orthorhombic-I HfO2 (space group Pbca), (121) surface by r2SCAN → CBM depth below vacuum (semi-local functional) 2.72 eV, ionization potential (semilocal DFT) 7.54 eV; vs experiment: HfO2 (phase not stated): electron affinity = 2.7 eV
strontium vanadium oxide SrV₂O₅ (space group Pmmn), (021) surface by r²SCAN+rVV10 (remark: about 1.3 eV less on a face of like energy) → CBM depth below vacuum (semi-local functional) 4.07 eV, ionization potential (semilocal DFT) 5.17 eV
2H-AlCuO₂ (101̄0) surface (space group P6₃/mmc) by r²SCAN+rVV10 → CBM depth below vacuum (semi-local functional) 3.02 eV, ionization potential (semilocal DFT) 5.30 eV
yttrium scandium nitride Y₂ScN₃ (space group P3̄m1), (101̄2) surface by r²SCAN+rVV10 → CBM depth below vacuum (semi-local functional) 3.09 eV, ionization potential (semilocal DFT) 3.51 eV